Calculated properties

Crystal; Space group; Functional; V/N [Å3/atom]
Ni₂₀Ga₃B₆; No. 225; r2SCAN meta-GGA; 9.7
InSn4Te2; R3m; r2SCAN meta-GGA; 35.5
ZrRuSe; P4/nmm; r2SCAN meta-GGA; 18.9
Li₂Mg₅Ti₃O₅N₃F₂; No. 99; r2SCAN+rVV10; 9.1